First-principles data

ωB97M-V//ωB97X-D3(BJ) gives gaseous Ni(C2H4) (name: (ethylene)nickel) (remark: not checked against measurements; unsure, as CCSD(T) disagrees) an IE_v of 6.67 eV and an adiabatic ionisation potential (AIP) of 6.42 eV.

B2GP-PLYP-D3(BJ)//ωB97X-D3(BJ) gives gaseous AlMe(OMe)2 (name: dimethoxo(methyl)aluminium) (remark: not checked against measurements) an IE_v of 10.11 eV and an adiabatic ionisation potential (AIP) of 9.59 eV.

LAK + defect scattering theory gives nitrogen in an interstitial position (N(i)) in Al2La (space group Fd-3m) (remark: not checked against measurements) a specific residual resistivity (dilute limit) of 33.9 μΩ cm per at.%.

r²SCAN-D4//ωB97X-D3(BJ) predicts that the gas-phase ion-pair dissociation e⁻ + GaI3 → GaI2⁺ + I⁻ + e⁻ (remark: not checked against measurements) has a thermochemical onset at 0 K of 7.23 eV.

PBEsol on r²SCAN+rVV10 geometries predicts that a shorted ferroelectric capacitor with P4mm KNbO3(001) meeting the terminal Ir plane of IrAl(001) at both interfaces (17 cation layers, KO-terminated, CsCl-type IrAl strained to match the film, abrupt interfaces, single domain) (remark: the same calculation in r2SCAN+rVV10 missed its lab check; the electrode is strained by up to 6.1%; sensitive to the k-mesh; carriers spilled into the film in r2SCAN+rVV10, so barriers and fields reflect a pinned band edge, not the interface; includes any change in the interface's bonding) has a Φ_n(P away from electrode) − Φ_n(P toward electrode) of 0.69 eV.

HSE06-D3(BJ)//r²SCAN+rVV10 predicts that the reaction [C2H5O]* + MoCl5 → Cl* + [C2H5O]MoCl4 at a full inhibitor layer of ethanol (bound by EtOH + OH* → C2H5O* + H2O; 5.4 per nm²) on OH-terminated amorphous Al2O3 (7.2 OH nm⁻²) (A = 1.11 nm² per cell) (remark: not checked against measurements; in the adsorbed product the ligand only bridges to the surface; one patch of a glass that a learned potential made; the slab has a lower form) has a reaction energy before product desorption, relative to the separated reactants of -1.92 eV.

r²SCAN+rVV10 predicts that a surface N atom (bonded to 2 H and Si, and to Hf of the adsorbate; donating an H bond to N; 0.1 Å above the adsorbate-free surface's top heavy atom; one of 3 alike) beside the adsorbed product of the step Hf-N-H* + AlCl3 → Hf-N-AlCl2* + HCl (earlier: HfCl4 binds at N-H and loses Cl as HCl, then NH3 replaces the grafted group's Cl with NH2, releasing HCl (three times)) on (0001) face of beta-Si3N4 bearing 6.0 NH2 and 6.0 NH species per square nanometre (θ = 0.67 nm⁻²) (remark: the product may have lower forms) has a distance from N to its nearest bonded H neighbour of 1.01 angstrom, a largest bonded N–H distance of 1.02 angstrom, a d_N-Si of 1.76 angstrom, a bond length between surface N and adsorbate Hf of 2.62 angstrom and a length of the hydrogen bond donated to nitrogen, measured between H and the acceptor of 2.16 angstrom.

r²SCAN predicts that an In atom (neighbours O at 2.08, 2.13, 2.13 and 2.13 Å; H at 1.83 Å; nearest metal In at 3.07 Å; 1.83 Å from the defect) at an O vacancy holding one H (charge +1; as H on metal; the missing O was bonded to 3 In; nearest metals In at 2.0 Å, In at 2.3 Å, In at 2.4 Å, In at 3.1 Å and In at 3.6 Å) in amorphous mixed oxide of indium, gallium and zinc in the atomic proportions 10:1:1 (remark: such values missed their lab check, which had only other elements; a learned potential made the glass) has a nuclear quadrupole interaction constant C_Q(¹¹⁵In) of 321 MHz and a quadrupolar asymmetry parameter η_Q of 0.46.

harmonic transition-state theory on optB88-vdW//rev-vdW-DF2 gives the reaction Mo((CH3)3CN)(N(CH3)2)* → Mo((CH3)3CN)* + N(CH3)2* on Si-terminated hexagonal MoSi2(10-11) (remark: the same calculation in rev-vdW-DF2 missed its lab check on barriers; the surface itself rearranges; no saddle, and the path may rise further) a log10 k_fwd (s⁻¹) at 200 °C of 8.5, a log10 k_fwd (s⁻¹) at 300 °C of 9.5, a log10 k_fwd (s⁻¹) at 400 °C of 10.3 and a log10(k_rev/s⁻¹) at 300 °C, per site at unit coverages of 5.4.

RPBE ΔSCF on r²SCAN+rVV10 geometries gives a Xe atom (no bond to the surface) of reacted XeF2 (split into Xe (with no bond to the surface), F (on Ru) and HF (with H from the slab, with no bond to the surface)) on Ru(0001), with a full layer of H in fcc hollows (coverage 0.99 per nm²) (remark: its lab check passed, but had no case like this; other products may be lower) a Xe 3d5/2 binding energy (referenced to the Fermi level, calibrated to one measured line) of 669.83 eV.

HISS gives a defect pair of hydrogen in an interstitial position and an antimony substitutional (H(i)–Sb(Si)) in diamond cubic silicon (net spin moment: 0 μB for charge +2, 1 μB for charge +1) (remark: one charge is never the lowest (negative U); the pair isn't bound at some charges) a mass-weighted displacement ΔQ between charge states +2 and +1 of 0.94 amu^½ Å and a largest single-atom relaxation between charge states +2 and +1 of 0.16 angstrom.

transition-state theory on r²SCAN+rVV10 predicts that the reaction MoO2Cl2 → MoOCl2* + O* at a full inhibitor layer of butylphosphonic acid (bound by BuPO3H2 → PC4H10O3* + ½ H2; 5.4 per nm²) on clean W(110) (at a gas pressure of 10 Pa, in a 1.48 nm² simulation cell) (remark: not checked against measurements; a higher saddle may lie on the way; from a constrained structure, not a true saddle; other bonds change too; the adsorbed precursor is ionized, so this holds only at about one per cell; the inhibitors move aside, over an unknown barrier; the product can fall back, so it assumes a further step that takes 1 s; the top may be a constrained point on the way into the layer; with estimated vibrations) has a log10 of the net turnover frequency in s⁻¹ at 250 °C, neglecting competing reactions of -8.4, a log10 of the net turnover frequency in s⁻¹ at 400 °C, neglecting competing reactions of -6.7 and a log10 of the net turnover frequency in s⁻¹ at 550 °C, neglecting competing reactions of -6.1.

r²SCAN predicts that an O atom (bonded to 1 In and 2 Ga; 3.11 Å from the defect) (the lower in coupling of 2 such) at an O vacancy (charge 0; the missing O was bonded to 2 In and 1 Ga; nearest metals In at 2.4 Å, In at 2.5 Å, Ga at 3.1 Å, Ga at 3.4 Å and In at 3.5 Å) in InGaZnO4 (amorphous, low density, 5.24 g/cm³) (remark: such values missed their lab check; a learned potential made the glass) has a C_Q(¹⁷O) of 4.89 MHz and a quadrupolar asymmetry parameter η_Q of 0.34.

transition-state theory on optB88-vdW//r²SCAN+rVV10 predicts that the reaction Ru(EtCp)2 → C14H17Ru* + H* (by C-H scission; Ru(EtCp)2 = bis(ethylcyclopentadienyl)ruthenium) at a full inhibitor layer of butanethiol (bound by BuSH → C4H9S* + ½ H2; 6.1 per nm²), less one molecule per cell, on clean Co(0001) (at a gas pressure of 10 Pa, in a 1.47 nm² simulation cell) (remark: not checked against measurements; an unconfirmed saddle; assumes that the H is carried off; with estimated vibrations) has a log10 of the net turnover frequency in s⁻¹ at 150 °C, neglecting competing reactions of -10.3, a log10 of the net turnover frequency in s⁻¹ at 250 °C, neglecting competing reactions of -8.6 and a log10 of the net turnover frequency in s⁻¹ at 350 °C, neglecting competing reactions of -7.4.

HSE06-D3//r²SCAN+rVV10 predicts that SiH4/freestanding 1L-MoS2 with V_S in the top S plane at a concentration of 1 per 16 sites of that plane (molecular adsorption, coverage 0.72 nm⁻²) (remark: not checked against measurements) has an adsorption energy E_ads (negative = exothermic) of -0.30 eV.

ωB97M-V/C-PCM//B3LYP-D4 predicts that aqueous-phase scission of the silicon–oxygen bond in Si(OSiH3)2F-OSiH3 (a molecular model for SiO2) by NH3 (plus 3 explicit H2O, etchant conc. 1 M, proceeding associatively) (remark: this method missed its lab check; the change with temperature is unreliable) has a decadic logarithm of the Eyring–Polanyi rate per bond in s⁻¹ at 80 °C with etchant at 1 mol dm⁻³ of -2.0.

scalar-relativistic r²SCAN gives the Ar–Ga pair (neutral atoms, isolated) (unrestricted formalism, lowest electronic state obtained) an expectation value of S² at a separation of 1.1 Å of 0.76, an expectation value of S² at a separation of 1.2 Å of 0.76, an expectation value of S² at a separation of 1.3 Å of 0.76, an expectation value of S² at a separation of 1.4 Å of 0.76, an expectation value of S² at a separation of 1.5 Å of 0.76 and an expectation value of S² at a separation of 1.6 Å of 0.76.

PBE0-D3(BJ)/SMD//B3LYP-D4 with no outer waters predicts that the binding of C2H6O7P2²⁻ to [Cr(H2O)6]³⁺ in water to give [Cr(C2H6O7P2)(H2O)4]⁺ and 2 H2O (ligand, in any protonation state: 1-hydroxyethane-1,1-diphosphonate) (remark: the same calculation in ωB97M-V/SMD missed its lab check; the method's mean absolute error on like measurements is 8.8 log units) has a base-10 logarithm of the binding constant K at 25 °C of 28.0.

r²SCAN predicts that the asymmetric Σ3 [1-10] tilt boundary in NaCl-type MgO with (771) of one grain facing (113) of the other (remark: not checked against measurements) has a work of separation (W_sep) of 2.75 J m-2.

PBEsol on rescaled r²SCAN geometries gives one He atom captured by the Ti monovacancy in titanium disilicide (space group Fddd) (remark: not checked against measurements) a log10 of the vacancy concentration per host atom required to trap 50% of the He at 100 °C of -36.8, a log10 of the vacancy concentration per host atom required to trap 50% of the He at 400 °C of -20.3 and a log10 of the vacancy concentration per host atom required to trap 50% of the He at 800 °C of -12.6.

scalar-relativistic r²SCAN gives an isolated pair of neutral C and Na atoms (lowest electronic state found, spin-unrestricted) a net number of unpaired electrons at 0.07 Å of 1, a net number of unpaired electrons at 0.1 Å of 1, a net number of unpaired electrons at 0.125 Å of 1, a net number of unpaired electrons at 0.15 Å of 1, a net number of unpaired electrons at 0.2 Å of 1 and a net number of unpaired electrons at 0.25 Å of 3.

rev-vdW-DF2//r²SCAN+rVV10 gives the reaction O-H* + O-TiCl3* → (O)2TiCl2* + HCl (later ligand exchange; following O-H* + TiCl4 → O-TiCl3* + HCl; the grafted Ti is bonded to one O and one OH of the surface) on OH-terminated anatase TiO2(001) with 4.7 terminal OH groups per nm² (A = 1.28 nm² per surface cell) (remark: not checked against measurements) a ΔE_rxn (separated products) of 0.25 eV, a ΔE(ads. products), pre-desorption reaction energy of 0.04 eV and an energy cost of desorbing the gaseous product from the surface of 0.21 eV.

PBE0-D3(BJ) gives the gas-phase reaction Ti(iBu)(OMe)3 → Ti(OMe)3 + iBu a Ti-L bond length in the reactant (L = leaving ligand, bound through C) of 2.091 angstrom, a summed Wiberg-Mayer bond order to the departing ligand of 0.84, an inverse compliance constant of the breaking bond of 181 N/m, a Q_Bader(L), L = leaving ligand, reactant geometry of -0.45 e and an electronic bond dissociation energy without fragment relaxation of 287 kJ/mol.

one-shot HSE06 on r²SCAN+rVV10 orbitals and geometries predicts that a Pca2_1 HfO2 (111) slab in vacuum (5 cation layers) (polarization axis c, +3% applied biaxial strain, adsorbate-free) (remark: this method missed its lab check; the k-mesh can miss a band edge) has an ionization energy from the bulk VBM at the positive polar surface of 7.48 eV and a bulk-referenced IP on the negative side of the polarization of 8.29 eV.